Sr2BiAsO2Te3 (Cm) / r2SCAN / effective mass of electrons: 0.34 m_e
K4CdAsP (R3m), on the lattice of K4ZnAsP / PBEsol / effective mass of electrons: 0.26 m_e
PbTaNbV2O11 (R3m), +1% biaxial strain in the (0001) plane / PBEsol / effective mass of electrons: 0.89 m_e
Cd2HgZnS4 (Pm), -1.5% biaxial strain in the (001) plane / r2SCAN / effective mass of electrons: 0.14 m_e